{"formula": "ordered Hf₀.₅Zr₀.₅O₂", "sg": "P2₁", "case": "(001) surface, film thickness 15.8 Å", "xc": "HSE06@PBE", "theoretical direct band gap [eV]": 4.459}
{"formula": "cubic Ca₃NAs", "xc": "LDA", "theoretical VBM–CBM gap [eV]": 0.67}